Calculated properties

crystal, symmetry, method, "ω_LO,max [cm-1]"
AgB₄O₆F, C2, r²SCAN, 1550